Simulation summary

When TaScC<sub>2</sub> (P6<sub>3</sub>/mmc) (+0.5% biaxial strain in the (11-20) plane) is calculated with PET-OMat-S (machine-learned potential), the E<sub>strain</sub> is 0.827 meV atom⁻¹ and the mean in-plane stress (negative in compression) is 2.194 GPa.
We ran GGA-PBE on TaFePb<sub>2</sub>O<sub>6</sub> (Pmm2) (remark: not the ground state) and found that its magnetization M is 0.45 μ_B/atom.